Formula; Symmetry; Case; Theory; Remark; Highest zone-center phonon [cm⁻¹]; experimental value
Cd₄MgTe₅; I4̄m2, no. 119; -1% biaxial strain in the (001) plane; DFT-HSE06; without LO-TO splitting; 273; -
CdBa₃N₂O; P4/mmm, no. 123; on the lattice of Ba3CoN2O; DFT-HSE06; without LO-TO splitting; 631; -
NiCrO₃; R3̄, no. 148; -; DFT-PBEsol; without LO-TO splitting; 625; -
Ga₂SrS₂Se₂; Cccm, no. 66; -; SevenNet-l3i5 (machine-learned potential); without LO-TO splitting; 356; -
AlPd₂Nb; P4/mmm, no. 123; at 6 GPa; MACE-MPA-0 (machine-learned potential); without LO-TO splitting; 320; -
Cu₇Co; Fm3̄m, no. 225; -; DFT-r2SCAN; "not the ground state; doubtful; without LO-TO splitting"; 269; -
CaBa₃Te₄; Cmmm, no. 65; -; optB88-vdW; without LO-TO splitting; 161; -
BiSb₃Se₆; Cm, no. 8; -; r²SCAN+D3(BJ); without LO-TO splitting; 206; -
GaNa₂LuS₄; I4̄, no. 82; -; DFT-PBEsol; without LO-TO splitting; 348; -
monoclinic WMgO₄; -; -; r²SCAN+D3(BJ); without LO-TO splitting; 927; "highest zone-centre phonon = 916.8 cm⁻¹ (wolframite, highest Raman-active mode (Ag); infrared modes not listed, Raman spectroscopy)"
Ga₂O₃; Pbcn, no. 60; +2% uniaxial strain along [001]; DFT-r2SCAN; without LO-TO splitting; 713; unstrained Ga2O3 (β, C2/m): highest zone-centre phonon = 766.7 cm⁻¹ (298 K, Ag(10), highest Raman-active mode)
OsIr7; Fm-3m; -; DFT-r2SCAN; without LO-TO splitting; 192; -
K₂Rb₂OBr₂; I4/mmm, no. 139; -; DFT-PBEsol; without LO-TO splitting; 261; -
ZrVAl2; I4/mmm; on the lattice of TiVAl2; DFT-HSE06; without LO-TO splitting; 370; -
PtAg3; Pm-3m; at 8 GPa; vdW-DF2; without LO-TO splitting; 184; -
Ga₂SrSe₂Te₂; Cccm, no. 66; on the lattice of BaGa2Se2Te2; DFT-PBEsol; without LO-TO splitting; 254; -